Computed values

- AuCl (I41/amd), Se_Cl: r2SCAN+rVV10 with HSE06 band edges emission FWHM at 300 K for hole capture in charge state -1 0.20 eV
- O6Sc2Te (P42/mnm), Mn_Sc: r2SCAN with HSE06 band edges luminescence band width at 300 K for capture of an electron by the defect with charge +1 0.65 eV
- H2O8Se2Zn (P21/c), (0 1 0) surface, terminated by O (out of 3 O) over Se, 2 O (out of 3 O), O and ZnH, from the bulk band edges: DFT-HSE06 ionization potential (IP) 11.01 eV
- Al12Si (Im-3), (3 1 0) surface, terminated by Al over 2 Al, Al and 2 Al: DFT-r2SCAN vertical relaxation of surface aluminum (negative towards the centre of the slab) -0.24 Å